ScMn4Ga8 (space group I4/mmm) by r²SCAN -> zz component of the Sc electric-field-gradient tensor in its principal axis system 3.75 ×10²¹ V/m², Sc quadrupolar asymmetry parameter η_Q 0.00, modulus of the scandium nuclear quadrupole coupling e²Qq/h 19.9 MHz, highest Sc NQR frequency 4.27 MHz, zz component of the Mn electric-field-gradient tensor in its principal axis system -4.96 ×10²¹ V/m², Mn quadrupolar asymmetry parameter η_Q 0.01
Fe(SeO3)F (space group P2_1/c, No. 14) by r²SCAN+U -> zz component of the Fe electric-field-gradient tensor in its principal axis system 1.43 ×10²¹ V/m², Fe quadrupolar asymmetry parameter η_Q 0.53, zz component of the Se electric-field-gradient tensor in its principal axis system -35.3 ×10²¹ V/m², Se quadrupolar asymmetry parameter η_Q 0.23, zz component of the F electric-field-gradient tensor in its principal axis system 6.60 ×10²¹ V/m², F quadrupolar asymmetry parameter η_Q 0.68
Sr2Rh4InAs3 (space group P-4m2, No. 115) by r²SCAN -> zz component of the Sr electric-field-gradient tensor in its principal axis system 2.27 ×10²¹ V/m², Sr quadrupolar asymmetry parameter η_Q 0.64, modulus of the strontium nuclear quadrupole coupling e²Qq/h 16.8 MHz, highest Sr NQR frequency 2.70 MHz, zz component of the In electric-field-gradient tensor in its principal axis system -9.59 ×10²¹ V/m², In quadrupolar asymmetry parameter η_Q 0.00
SrCa3La2Sb2O12 (space group P1, No. 1) by r²SCAN -> zz component of the Sr electric-field-gradient tensor in its principal axis system -4.79 ×10²¹ V/m², Sr quadrupolar asymmetry parameter η_Q 0.22, modulus of the strontium nuclear quadrupole coupling e²Qq/h 35.3 MHz, highest Sr NQR frequency 5.87 MHz
LiAgZrSe3 (space group P2_1/m, No. 11) by r²SCAN -> zz component of the Li electric-field-gradient tensor in its principal axis system 0.113 ×10²¹ V/m², Li quadrupolar asymmetry parameter η_Q 0.12, modulus of the lithium nuclear quadrupole coupling e²Qq/h 0.110 MHz, highest Li NQR frequency 0.055 MHz, zz component of the Ag electric-field-gradient tensor in its principal axis system -4.57 ×10²¹ V/m², Ag quadrupolar asymmetry parameter η_Q 0.56
LaC (space group C2/m, No. 12) by r²SCAN+rVV10 -> zz component of the La electric-field-gradient tensor in its principal axis system -11.0 ×10²¹ V/m², La quadrupolar asymmetry parameter η_Q 0.99, modulus of the lanthanum nuclear quadrupole coupling e²Qq/h 54.9 MHz, highest La NQR frequency 10.5 MHz, zz component of the C electric-field-gradient tensor in its principal axis system -4.13 ×10²¹ V/m², C quadrupolar asymmetry parameter η_Q 0.10
Zr3Rh2PtAl3 (space group P-62m, No. 189) by r²SCAN -> zz component of the Al electric-field-gradient tensor in its principal axis system 1.05 ×10²¹ V/m², Al quadrupolar asymmetry parameter η_Q 0.30, modulus of the aluminum nuclear quadrupole coupling e²Qq/h 3.72 MHz, highest Al NQR frequency 1.10 MHz
Sn3PS4F3 (space group R3, No. 146) by r²SCAN -> zz component of the Sn electric-field-gradient tensor in its principal axis system -20.3 ×10²¹ V/m², Sn quadrupolar asymmetry parameter η_Q 0.22, zz component of the P electric-field-gradient tensor in its principal axis system -0.31 ×10²¹ V/m², P quadrupolar asymmetry parameter η_Q 0.00, zz component of the F electric-field-gradient tensor in its principal axis system 12.9 ×10²¹ V/m², F quadrupolar asymmetry parameter η_Q 0.07